Computed values

Sc4AsTe3 (space group Cmmm, orthorhombic) by the Boltzmann equation for a metal (r2SCAN, scaled by Ziman's formula, with PBEsol's spin-orbit correction) -> phonon contribution to the resistivity at 77 K from Ziman's formula with the r2SCAN functional and any spin-orbit coupling (SOC) correction 7.44 μΩ-cm
TaRu2 (space group Pnma), spin-orbit: if heavy by the Boltzmann equation for a metal (r2SCAN, scaled by Ziman's formula, with PBEsol's spin-orbit correction) -> phonon contribution to the resistivity at 77 K from Ziman's formula with the r2SCAN functional and any spin-orbit coupling (SOC) correction 6.14 μΩ-cm
Li3Pt4Al (space group Im-3m, cubic), spin-orbit: if heavy by the Boltzmann equation for a metal (r2SCAN, scaled by Ziman's formula, with PBEsol's spin-orbit correction) -> phonon contribution to the resistivity at 77 K from Ziman's formula with the r2SCAN functional and any spin-orbit coupling (SOC) correction 0.98 μΩ-cm
Y2SbTe3 (space group P-4m2, tetragonal), spin-orbit: if heavy by the Boltzmann equation for a metal (r2SCAN, scaled by Ziman's formula, with PBEsol's spin-orbit correction) -> phonon contribution to the resistivity at 77 K from Ziman's formula with the r2SCAN functional and any spin-orbit coupling (SOC) correction 4.17 μΩ-cm
OsIrAl2 (space group Fm-3m, cubic), spin-orbit: if heavy by the Boltzmann equation for a metal (r2SCAN, scaled by Ziman's formula, with PBEsol's spin-orbit correction) -> phonon contribution to the resistivity at 77 K from Ziman's formula with the r2SCAN functional and any spin-orbit coupling (SOC) correction 1.05 μΩ-cm
HfTi2N (space group Cmmm), spin-orbit: if heavy by the Boltzmann equation for a metal (r2SCAN, scaled by Ziman's formula, with PBEsol's spin-orbit correction) -> phonon contribution to the resistivity at 77 K from Ziman's formula with the r2SCAN functional and any spin-orbit coupling (SOC) correction 2.43 μΩ-cm
Lu2SbTe (space group R-3m), spin-orbit: if heavy by the Boltzmann equation for a metal (r2SCAN, scaled by Ziman's formula, with PBEsol's spin-orbit correction) -> phonon contribution to the resistivity at 77 K from Ziman's formula with the r2SCAN functional and any spin-orbit coupling (SOC) correction 4.44 μΩ-cm
MgIr8Al7 (space group Pm-3m), spin-orbit: if heavy by the Boltzmann equation for a metal (r2SCAN, scaled by Ziman's formula, with PBEsol's spin-orbit correction) -> phonon contribution to the resistivity at 77 K from Ziman's formula with the r2SCAN functional and any spin-orbit coupling (SOC) correction 0.25 μΩ-cm
Hf2B2N (space group R-3m, rhombohedral), spin-orbit: if heavy by the Boltzmann equation for a metal (r2SCAN, scaled by Ziman's formula, with PBEsol's spin-orbit correction) -> phonon contribution to the resistivity at 77 K from Ziman's formula with the r2SCAN functional and any spin-orbit coupling (SOC) correction 1.08 μΩ-cm
Ti3SnO (space group Cmcm, orthorhombic) by the Boltzmann equation for a metal (r2SCAN, scaled by Ziman's formula, with PBEsol's spin-orbit correction) -> phonon contribution to the resistivity at 77 K from Ziman's formula with the r2SCAN functional and any spin-orbit coupling (SOC) correction 11.72 μΩ-cm
Y5Sb4Se (space group I4/m, tetragonal), spin-orbit: if heavy by the Boltzmann equation for a metal (r2SCAN, scaled by Ziman's formula, with PBEsol's spin-orbit correction) -> phonon contribution to the resistivity at 77 K from Ziman's formula with the r2SCAN functional and any spin-orbit coupling (SOC) correction 3.60 μΩ-cm
AcCd2Al2 (space group I4/mmm, tetragonal), spin-orbit: if heavy by the Boltzmann equation for a metal (r2SCAN, scaled by Ziman's formula, with PBEsol's spin-orbit correction) -> phonon contribution to the resistivity at 77 K from Ziman's formula with the r2SCAN functional and any spin-orbit coupling (SOC) correction 2.32 μΩ-cm
Cs2Au3Zn3 (space group R-3m), spin-orbit: if heavy by the Boltzmann equation for a metal (r2SCAN, scaled by Ziman's formula, with PBEsol's spin-orbit correction) -> phonon contribution to the resistivity at 77 K from Ziman's formula with the r2SCAN functional and any spin-orbit coupling (SOC) correction 8.17 μΩ-cm
Hf2ZrB4C (space group R-3m, rhombohedral), spin-orbit: if heavy by the Boltzmann equation for a metal (r2SCAN, scaled by Ziman's formula, with PBEsol's spin-orbit correction) -> phonon contribution to the resistivity at 77 K from Ziman's formula with the r2SCAN functional and any spin-orbit coupling (SOC) correction 0.49 μΩ-cm
W2RhPt3 (space group Cm, monoclinic) by the Boltzmann equation for a metal (r2SCAN, scaled by Ziman's formula, with PBEsol's spin-orbit correction) -> phonon contribution to the resistivity at 77 K from Ziman's formula with the r2SCAN functional and any spin-orbit coupling (SOC) correction 2.64 μΩ-cm
LiNi2Sn (space group Fm-3m, cubic), spin-orbit: if heavy by the Boltzmann equation for a metal (r2SCAN, scaled by Ziman's formula, with PBEsol's spin-orbit correction) -> phonon contribution to the resistivity at 77 K from Ziman's formula with the r2SCAN functional and any spin-orbit coupling (SOC) correction 1.88 μΩ-cm
Y2BiS (space group R-3m), spin-orbit: if heavy by the Boltzmann equation for a metal (r2SCAN, scaled by Ziman's formula, with PBEsol's spin-orbit correction) -> phonon contribution to the resistivity at 77 K from Ziman's formula with the r2SCAN functional and any spin-orbit coupling (SOC) correction 10.78 μΩ-cm
Th4C3As (space group R-3m, rhombohedral), spin-orbit: if heavy by the Boltzmann equation for a metal (r2SCAN, scaled by Ziman's formula, with PBEsol's spin-orbit correction) -> phonon contribution to the resistivity at 77 K from Ziman's formula with the r2SCAN functional and any spin-orbit coupling (SOC) correction 7.87 μΩ-cm
orthorhombic W2C by the Boltzmann equation for a metal (r2SCAN, scaled by Ziman's formula, with PBEsol's spin-orbit correction) -> phonon contribution to the resistivity at 77 K from Ziman's formula with the r2SCAN functional and any spin-orbit coupling (SOC) correction 7.48 μΩ-cm
Sc3P2Te (space group P-3m1, trigonal), spin-orbit: if heavy by the Boltzmann equation for a metal (r2SCAN, scaled by Ziman's formula, with PBEsol's spin-orbit correction) -> phonon contribution to the resistivity at 77 K from Ziman's formula with the r2SCAN functional and any spin-orbit coupling (SOC) correction 1.71 μΩ-cm
Sc2RhIr (space group P4/mmm, tetragonal), spin-orbit: if heavy by the Boltzmann equation for a metal (r2SCAN, scaled by Ziman's formula, with PBEsol's spin-orbit correction) -> phonon contribution to the resistivity at 77 K from Ziman's formula with the r2SCAN functional and any spin-orbit coupling (SOC) correction 0.69 μΩ-cm
Pt4AsTe2 (space group R3m, rhombohedral), spin-orbit: if heavy by the Boltzmann equation for a metal (r2SCAN, scaled by Ziman's formula, with PBEsol's spin-orbit correction) -> phonon contribution to the resistivity at 77 K from Ziman's formula with the r2SCAN functional and any spin-orbit coupling (SOC) correction 5.86 μΩ-cm
ZrSiTe (space group P4/nmm, tetragonal), spin-orbit: if heavy by the Boltzmann equation for a metal (r2SCAN, scaled by Ziman's formula, with PBEsol's spin-orbit correction) -> phonon contribution to the resistivity at 77 K from Ziman's formula with the r2SCAN functional and any spin-orbit coupling (SOC) correction 2.74 μΩ-cm
Pt3TeSe3 (space group R3m, rhombohedral), spin-orbit: if heavy by the Boltzmann equation for a metal (r2SCAN, scaled by Ziman's formula, with PBEsol's spin-orbit correction) -> phonon contribution to the resistivity at 77 K from Ziman's formula with the r2SCAN functional and any spin-orbit coupling (SOC) correction 5.12 μΩ-cm
HfZrAl5Si (space group Pmm2, orthorhombic), spin-orbit: if heavy by the Boltzmann equation for a metal (r2SCAN, scaled by Ziman's formula, with PBEsol's spin-orbit correction) -> phonon contribution to the resistivity at 77 K from Ziman's formula with the r2SCAN functional and any spin-orbit coupling (SOC) correction 1.40 μΩ-cm
ScHfSiAs (space group R3m, rhombohedral), spin-orbit: if heavy by the Boltzmann equation for a metal (r2SCAN, scaled by Ziman's formula, with PBEsol's spin-orbit correction) -> phonon contribution to the resistivity at 77 K from Ziman's formula with the r2SCAN functional and any spin-orbit coupling (SOC) correction 2.13 μΩ-cm
Sc2TaB6 (space group P6/mmm, hexagonal), spin-orbit: if heavy by the Boltzmann equation for a metal (r2SCAN, scaled by Ziman's formula, with PBEsol's spin-orbit correction) -> phonon contribution to the resistivity at 77 K from Ziman's formula with the r2SCAN functional and any spin-orbit coupling (SOC) correction 0.55 μΩ-cm
Ta2N (space group P-31m), spin-orbit: if heavy by the Boltzmann equation for a metal (r2SCAN, scaled by Ziman's formula, with PBEsol's spin-orbit correction) -> phonon contribution to the resistivity at 77 K from Ziman's formula with the r2SCAN functional and any spin-orbit coupling (SOC) correction 5.38 μΩ-cm
1T-TiTe2 (space group P-3m1, trigonal) by the Boltzmann equation for a metal (r2SCAN, scaled by Ziman's formula, with PBEsol's spin-orbit correction) -> phonon contribution to the resistivity at 77 K from Ziman's formula with the r2SCAN functional and any spin-orbit coupling (SOC) correction 17.54 μΩ-cm
Ta5VRe4 (space group P4/mmm, tetragonal), spin-orbit: if heavy by the Boltzmann equation for a metal (r2SCAN, scaled by Ziman's formula, with PBEsol's spin-orbit correction) -> phonon contribution to the resistivity at 77 K from Ziman's formula with the r2SCAN functional and any spin-orbit coupling (SOC) correction 0.64 μΩ-cm
CaHf3B8 (space group P6/mmm, hexagonal), spin-orbit: if heavy by the Boltzmann equation for a metal (r2SCAN, scaled by Ziman's formula, with PBEsol's spin-orbit correction) -> phonon contribution to the resistivity at 77 K from Ziman's formula with the r2SCAN functional and any spin-orbit coupling (SOC) correction 0.80 μΩ-cm
LiThRh2 (space group P4/mmm, tetragonal), spin-orbit: if heavy by the Boltzmann equation for a metal (r2SCAN, scaled by Ziman's formula, with PBEsol's spin-orbit correction) -> phonon contribution to the resistivity at 77 K from Ziman's formula with the r2SCAN functional and any spin-orbit coupling (SOC) correction 2.59 μΩ-cm